| formula | space group | case | theory | remark | result |
|---|---|---|---|---|---|
| Pb<sub>2</sub>Pt(100) surface | I4/mcm, No. 140 | - | RPBE | - | RPBE adsorption energy of O 0.88 eV; RPBE adsorption energy of C 3.48 eV; RPBE adsorption energy difference E<sub>ads</sub>(C) − E<sub>ads</sub>(O) 2.599 eV |
| CaCu5-type Fe<sub>5</sub>Th(10-10) surface | - | - | RPBE | - | RPBE adsorption energy of O -2.473 eV |
| Ga<sub>2</sub>GeSiSb<sub>2</sub>(01-11) surface | P3m1, No. 156 | - | RPBE | relaxed again to a volume 8% larger than its try's | RPBE adsorption energy of O -0.46 eV; energy of adsorption of CO (GGA-RPBE) -0.56 eV; difference in adsorption energy (O minus CO) calculated with the RPBE functional 0.10 eV |
| Cu3AsS4 | P-43m | (110) surface | RPBE | - | RPBE adsorption energy of O 1.82 eV; energy of adsorption of OOH (GGA-RPBE) 4.07 eV; difference in adsorption energy (O minus OOH) calculated with the RPBE functional -2.25 eV |
| Cu8As | I4/mmm | (301) surface | RPBE | - | RPBE adsorption energy of O 0.96 eV |
| Zr2AlC MAX phase | P63/mmc | - | RPBE | −2.58 eV on another face | RPBE adsorption energy of O -3.11 eV |
| B2 rhodium aluminide(110) surface | Pm-3m, No. 221 | - | RPBE | - | RPBE adsorption energy of O -0.188 eV |
| Mn5Co3 | P4/mmm | (001) surface, slab: large | RPBE | - | RPBE adsorption energy of O -0.781 eV |
| double perovskite PtNiLa<sub>2</sub>O<sub>6</sub>(011) surface | - | - | RPBE | - | RPBE adsorption energy of O 1.658 eV; energy of adsorption of OOH (GGA-RPBE) 2.88 eV; difference in adsorption energy (O minus OOH) calculated with the RPBE functional -1.22 eV |
| SnHg<sub>2</sub>SiAs<sub>4</sub>(110) surface | I-4, No. 82 | - | RPBE | relaxed again to a volume 9% larger than its try's | RPBE adsorption energy of O 0.14 eV; energy of adsorption of CO (GGA-RPBE) -0.03 eV; difference in adsorption energy (O minus CO) calculated with the RPBE functional 0.17 eV |
| Pd3Te4 | C2/m | (100) surface | RPBE | - | RPBE adsorption energy of O 1.945 eV; energy of adsorption of OOH (GGA-RPBE) 4.22 eV; difference in adsorption energy (O minus OOH) calculated with the RPBE functional -2.28 eV |
| Co<sub>3</sub>Si(10-10) surface | P6<sub>3</sub>/mmc, No. 194 | - | RPBE | - | RPBE adsorption energy of O 0.05 eV; RPBE adsorption energy of N -0.05 eV; RPBE adsorption energy difference E<sub>ads</sub>(N) − E<sub>ads</sub>(O) -0.10 eV |